First-principles data

Within r²SCAN+rVV10, amorphous Ti67Si13Y13Ta7 oxide (remark: a learned potential made the glass) is found to have a volumetric mass density of 4.253 g/cm³, a modulus of elasticity in tension of 107.180 GPa, a ⟨CN_cation⟩ of 5.537, a mean bond length of 1.977 Å and a formation energy per atom of -3.303 eV atom⁻¹.
Within r²SCAN+rVV10, melt-quenched amorphous (HfO2)0.9(BaO)0.1 (remark: a learned potential made the glass) is found to have a volumetric mass density of 8.836 g/cm³, a modulus of elasticity in tension of 126.971 GPa, a ⟨CN_cation⟩ of 6.449, a mean bond length of 2.194 Å and a formation energy per atom of -3.695 eV atom⁻¹.